First-principles data

## SrCu2S2 (I4/mmm, #139)
r2SCAN+D4 results
remark: doubtful: it includes the strain energy of another functional's geometry
formation enthalpy: -1.10 eV atom⁻¹

## WTi (Fd-3m)
PET-MAD-S 1.6 (machine-learned potential) results
formation enthalpy: -0.09 eV atom⁻¹